DFT results

r2SCAN+rVV10 predicts that a C atom (in C9H17N2Zr; bonded to H, 2 C and Zr; one of 5 alike) of the adsorbed product of the step ZrCp(NMe2)3 → Zr(C5H5)(NMe2)2* + NMe2* on clean monoclinic HfO2(-111) surface (adsorbed at a surface density of 0.76 × 10¹⁴ per cm²) (remark: the product may have lower forms) has a d(C–H) of 1.08 Å, a d_min(C–C) of 1.41 Å, a longest C–C bond length of 1.42 Å, a d(C–Zr) of 2.55 Å and a height h above the top non-H atom of the adsorbate-free slab of 2.9 Å. r2SCAN+rVV10 gives a C atom (in C9H21O3Ti; bonded to H, O and 2 C; one of 3 alike) of the adsorbed product of the step N-H* + Ti(OiPr)4 → N-Ti(OiPr)3* + iPrOH on NH-terminated TiN(111) (1 ML of NH on the sites of the next N layer) (adsorbed at a surface density of 1.08 × 10¹⁴ per cm²) (remark: an idealized termination; the product may have lower forms) a d(C–H) of 1.10 Å, a d(C–O) of 1.41 Å, a d_C-C of 1.52 Å and a height h above the top non-H atom of the adsorbate-free slab of 3.6 Å.